DFT results

| compound | space group | system | theory | remark | surface energy per unit area [J m-2] |
|---|---|---|---|---|---|
| NbTiSi4 (010) | #11 | 7.1 Å thick | r2SCAN+rVV10 | doubtful: it includes the strain energy of another functional's geometry | 1.75 |